Simulation summary

When L12 Au$_3$Ni is calculated with AM05 (remark: doubtful), the density of states within about 0.2 eV of the Fermi level is 0.614 states/eV per atom and the mean Fermi velocity is 5.186 10⁵ m/s. When cubic Cr$_2$F$_6$KTl [Fm$\bar{3}$m] (biaxially strained by +2% in the (001) plane) is calculated with DFT (PBEsol), the volume is 14.6 Å³/atom. We ran HSE03 on tetragonal CaHgLa$_4$Se$_8$ [I$\bar{4}$] and found that its computed band gap is 1.00 eV. We ran DFT (r2SCAN) on a sheet of Sb$_2$SnTe$_4$ and found that its ionization energy is 5.00 eV. We ran PBE+D3 on cubic ordered Ga$_{0.25}$Al$_{0.75}$N [P$\bar{4}$3m] (biaxially strained by -1.6% in the (001) plane) and found that its hole mass (harmonic mean over directions) is 0.920 m_e. When hexagonal close-packed zinc metal (-2% [0001] uniaxial strain) is calculated with PET-OMat-S (machine-learned potential) (remark: without LO-TO splitting), the top optical phonon is 178 cm-1. Experiment gives unstrained Zn (hcp, P63/mmc) a highest zone-centre phonon of 4.57 THz, or 152 cm⁻¹ (80 K, Γ3+ mode). When BiSbS3 [C2/m] is calculated with PBE+D3(BJ), the computed band gap is 0.51 eV. When rhombohedral ordered Ga$_{0.6}$Al$_{0.4}$Sb [R3m] is calculated with DFT (LDA), the volume is 28.0 Å³/atom. When hexagonal ordered GaTe$_{0.5}$Se$_{0.5}$ [P$\bar{6}$m2] (+0.8% [1$\bar{1}$00] uniaxial strain) is calculated with PBE+D3(BJ), the energy relative to the unstrained cell is 0.371 meV/atom and the uniaxial stress, positive in tension is 0.572 GPa. We ran EAM (force field) on tetragonal AlCo$_2$Mo [P4/mmm] (remark: doubtful: it relaxed to a cell whose proportions differ from the given one's by over 8%; without LO-TO splitting) and found that its top optical phonon is 282 cm-1. When tetragonal Cu$_2$HgO$_4$Sn [I$\bar{4}$2m] is calculated with DFT (PBE), the volume is 14.7 Å³/atom. We ran DFT (PBEsol) on rhombohedral ordered K$_{0.5}$Na$_{0.5}$I [R$\bar{3}$m] (biaxially strained by +1.5% in the (0001) plane) and found that its lowest optical phonon at the zone centre (negative if imaginary) is 51.12 cm⁻¹.